Simulation summary

[r2SCAN+rVV10] hexagonal MoS2 (0001)/PbF2 (111) interface: work of separation per unit area = 0.301 J/m², shortest interatomic distance across the interface = 3.01 Å, interface dipole Δ = -0.0834 eV
[r2SCAN+rVV10] CuAl2 (101)/MoSe2 (0001) interface (remark: this method failed a lab check: work of separation): work of separation per unit area = 0.403 J/m²
[r2SCAN+rVV10] Sn (100)/Rh2P (110) interface, fit 2: work of separation per unit area = 2.14 J/m², shortest interatomic distance across the interface = 2.65 Å, work function of Sn minus that of Rh2P = -0.772 eV
[r2SCAN+rVV10] Si (100)/BaSnO3 (100) interface: work of separation per unit area = 2.47 J/m², shortest interatomic distance across the interface = 1.64 Å, interface dipole Δ = 0.964 eV
[r2SCAN+rVV10] Pmmn Cu3Al(001) on Cmcm LaRh(010): work of separation per unit area = 2.33 J/m², shortest interatomic distance across the interface = 2.57 Å, work function of Cu3Al minus that of LaRh = 1.68 eV
[r2SCAN+rVV10] B (11-20)/c-BN (110) interface: work of separation per unit area = 1.49 J/m², shortest interatomic distance across the interface = 1.60 Å, interface dipole Δ = 1.23 eV
[r2SCAN+rVV10] SrHCl (001)/Ca2ZnN2 (001) interface: work of separation per unit area = 0.287 J/m², shortest interatomic distance across the interface = 3.10 Å, interface dipole Δ = 0.144 eV
[r2SCAN+rVV10] R-3m KDyS2(10-14) on Immm CsO(011): work of separation per unit area = 0.217 J/m², shortest interatomic distance across the interface = 3.51 Å, interface dipole Δ = 0.699 eV